Calculated properties

An H atom (neighbours Zn at 1.67 Å (which has 2 O), Zn at 1.75 Å (4 O); nearest O at 2.66 and 2.82 Å; H at 1.80 Å) at an O vacancy holding two H (charge +1; as two H on metals; the missing O was bonded to 1 Ga and 2 Zn; nearest metals Zn at 1.7 Å, Zn at 2.6 Å, Ga at 3.5 Å, Zn at 3.5 Å and Zn at 3.5 Å) in amorphous InGaZnO4 (a-InGaZnO4) was studied in HSE06 on r²SCAN geometries (remark: a learned potential made the glass; this form is never the stable one in HSE06), where its isotropic ¹H hyperfine coupling equals 488 MHz, its principal ¹H hyperfine value (smallest in size) equals 483 MHz, its principal ¹H hyperfine value (middle in size) equals 486 MHz and its principal ¹H hyperfine value (largest in size) equals 496 MHz.